Computed values

| Formula | Symmetry | System | Theory | Remark | Result | experiment |
|---|---|---|---|---|---|---|
| PdAuIn2 | P-3m1 | (10-10) surface, 7.3 Å film | HSE06 | - | theoretical energy band gap 0.0 eV | - |
| Sn<sub>3</sub>PtS<sub>8</sub> | R-3m | ultrathin sheet, 2 layers | LAK | - | electron affinity 5.1 eV | - |
| W<sub>3</sub>Si<sub>5</sub>C<sub>8</sub> | Pm | point defect N<sub>C</sub> (site 6 of 8), 1 in 16 | r²SCAN+SOC | doubtful: it includes the strain energy of another functional's geometry | ΔE<sub>sub</sub> -1.0 eV | - |
| ScInTe<sub>2</sub> | - | (10-10) slab, about 11 Å thick (on the ordered crystal's own axes) | r2SCAN | - | E<sub>vac</sub> − E<sub>F</sub> 3.8 eV | - |
| Sr3CaZn2 | P4mm | (110) surface, 5.4 Å film | PBEsol | - | surface formation energy 0.5 J/m^2 | - |
| VW<sub>2</sub>Si<sub>6</sub>(1 1 0) surface | I4/mmm | 9.0 Å film | vdW-DF3-opt1 | - | E<sub>vac</sub> − E<sub>F</sub> 4.5 eV | - |
| Y<sub>4</sub>Po<sub>3</sub>Te | Pm-3m | - | PET-MAD-S 1.6 (machine-learned potential) | - | mean atomic volume 31 Å^3/atom | - |
| Na4AgI5 | R-3m | - | HSE06 | - | lattice constant a 4.539 Å; lattice parameter c 55.53 Å; ρ<sub>calc</sub> 4.195 g cm⁻³; average nearest-neighbor distance 3.195 Å; shortest interatomic distance d<sub>min</sub> 3.115 Å | - |
| Lu<sub>2</sub>Au<sub>2</sub>In | P4/mbm | - | r²SCAN+rVV10 | - | electronic DOS in a window of about ±0.4 eV centered on the Fermi energy 0.498 states/eV per atom | - |
| Ir<sub>4</sub>NiCuGa<sub>2</sub> | P4/mmm | point defect v<sub>Cu</sub><sup>×</sup>, 32-atom cell | PBEsol | - | electronic DOS in a window of about ±0.4 eV centered on the Fermi energy 0.913 states/eV per atom; electron spin polarization in an energy window around E<sub>F</sub> -3.43 %; cell spin magnetic moment 4.688 μ_B; largest single-site spin moment (m<sub>max</sub>) 0.597 μ_B | - |
| CuPt-ordered InGaSb<sub>2</sub> | - | - | r2SCAN | - | mean atomic volume 32 Å^3/atom | - |
| Nb<sub>3</sub>WSe<sub>8</sub> | - | point defect W<sub>Nb</sub><sup>×</sup> (site 3 of 3) in a sheet, 36-atom cell | HSE12 | - | electronic DOS in a window of about ±0.4 eV centered on the Fermi energy 0.214 states/eV per atom | - |
| Hg<sub>3</sub>ZnTe<sub>4</sub> | I-42m | - | Stillinger-Weber (force field) | - | mean atomic volume 32 Å^3/atom | - |
| FeRhAl<sub>2</sub> | P4/mmm | - | BEEF-vdW | - | electronic DOS in a window of about ±0.2 eV centered on the Fermi energy 0.674 states/eV per atom; mean carrier speed at the Fermi energy 3.191 10⁵ m/s; electron spin polarization in an energy window around E<sub>F</sub> -51.40 %; largest single-site spin moment (m<sub>max</sub>) 0.357 μ_B | - |
| NaO(11-20) surface | P6<sub>3</sub>/mmc | 3.7 Å film | r²SCAN+D4 | - | electron affinity 0.8 eV | - |
| Zr<sub>3</sub>GeO<sub>8</sub> | I-42m | point defect La<sub>Zr</sub> (8-fold site), 1 in 12 | HSE06 | doubtful: the run may have ended in a false, metastable or unconverged electronic or spin state | ΔE<sub>sub</sub> 4.2 eV | - |
| Y<sub>2</sub>Ni<sub>2</sub>O<sub>7</sub> | Fd-3m | point defect v<sub>Y</sub><sup>×</sup>, 44-atom cell | r2SCAN | - | cell spin magnetic moment 3 μ_B; largest single-site spin moment (m<sub>max</sub>) 0.446 μ_B | - |
| Hf<sub>2</sub>Ge | P-62m | point defect Zr<sub>Hf</sub> (11-fold site), 1 in 18 | PBEsol | - | ΔE<sub>sub</sub> -0.3 eV | - |
| Ca<sub>5</sub>Zn<sub>2</sub>Al | Fmmm | point defect Hg<sub>Zn</sub>, 1 in 8 | HISS+SOC | - | electronic DOS in a window of about ±0.4 eV centered on the Fermi energy 0.547 states/eV per atom | - |
| S | P3<sub>2</sub> | - | r²SCAN+rVV10 | - | theoretical largest energy gap near the Fermi level 2.134 eV; theoretical gap between the highest occupied and lowest unoccupied levels 2.134 eV | S (Fddd): band gap 2.65 eV (298 K) |
| Co<sub>2</sub>Ni<sub>7</sub>(11-20) surface | P-31m | 4.2 Å film | HSE06 | doubtful: the run may have ended in a false, metastable or unconverged electronic or spin state | total magnetic moment per atom 1.1 Bohr magnetons per atom | - |
| KLaFe<sub>2</sub>O<sub>6</sub> | P4/mmm | - | r2SCAN | doubtful | electron spin polarization in an energy window around E<sub>F</sub> 11.27 % | - |
| Al5Ge | Cmmm | neutral B interstitial, 36-atom cell, Ge-rich | PET-OMAD-S (machine-learned potential) | - | energy of formation 0.9 eV | - |
| Sr<sub>3</sub>MgIn(0 0 1) surface | Cmcm | 11.5 Å film | r2SCAN | - | average nearest-neighbor distance 3.430 Å; geometric slab thickness excluding atomic radii 9.059 Å; shortest interatomic distance d<sub>min</sub> 3.380 Å | - |
| Ga<sub>2</sub>Al<sub>3</sub>N<sub>5</sub> | Imm2 | point defect Cd<sub>Ga</sub>, 1 in 10 | r2SCAN | - | lattice constant a 3.129 Å; unit-cell parameter b 15.73 Å; lattice parameter c 4.450 Å; avg. dopant–NN distance (4 neighbors) 2.172 Å; relative variation of the volume per atom 1.455 % | - |
| HfNiAuAl | P-3m1 | - | PBEsol | - | electronic DOS in a window of about ±0.2 eV centered on the Fermi energy 0.471 states/eV per atom; Hill-averaged shear modulus G<sub>H</sub> 73.36 GPa; Young's modulus (Voigt–Reuss–Hill average) 191.3 GPa; elastic stiffness c11 271.1 GPa; elastic stiffness c12 118.9 GPa; elastic stiffness c13 102.7 GPa | - |
| Cu<sub>2</sub>CdGeSTe<sub>3</sub>(0 1 0) surface | Cm | 12.7 Å film | r²SCAN+D3(BJ) | - | surface formation energy 0.6 J/m^2 | - |
| K<sub>3</sub>BAs<sub>2</sub>(1 1 0) surface | C2/c | 6.3 Å film | PBEsol | - | electron affinity 1.7 eV | - |
| Mg<sub>9</sub>In<sub>2</sub>Al | P4/mmm | point defect Al<sub>i</sub><sup>×</sup>, 48-atom cell | v2-sregTM | - | electronic DOS in a window of about ±0.4 eV centered on the Fermi energy 0.397 states/eV per atom | - |
| Pb<sub>3</sub>Se<sub>2</sub>Te | P2/m | - | r2SCAN | - | formation energy from the elements -0.6 eV/atom | - |
| Cu<sub>3</sub>N | Pm-3m | point defect Cr<sub>Cu</sub>, 2.08% Cr | r2SCAN | - | cell spin magnetic moment 4.926 μ_B | - |
| LaCoSb<sub>2</sub>(1 0 1) surface | P4/nmm | 4.0 Å film | HSE03 | - | electronic DOS in a window of about ±0.2 eV centered on the Fermi energy 0.212 states/eV per atom; electron spin polarization in an energy window around E<sub>F</sub> 8.50 %; largest single-site spin moment (m<sub>max</sub>) 1.922 μ_B | - |